First-principles data

With r²SCAN+rVV10, we obtain for monoclinic Ga2Al2In4S3Se5 [Pm] an E_mix (ref. In4Ga4S3Se5 and In4Al4S3Se5, both Pm) of -13.65 meV per atom.